Task: estimate the rev-vdW-DF2 result for CH3F* → CH3* + F* on Al/Cu-terminated θ-CuAl2(101).
Answer: TS C···F distance (bond cleavage) 1.87 angstrom, imaginary frequency of the transition state (magnitude, rigid slab) 508 cm-1, net Bader charge of the adsorbate at the transition state -0.46 e and ZPE(TS) − ZPE(reactant state) -0.10 eV